First-principles data

| formula | space group | functional | remark | V/N [Å3/atom] |
|---|---|---|---|---|
| Ba3Cu6Si2Ge | C2/m | HSE | - | 22.0 |
| IrGe4 | Ccce | PET-MAD-S 1.6 (machine-learned potential) | doubtful: it relaxed to a cell whose proportions differ from the given one's by over 8% | 17.3 |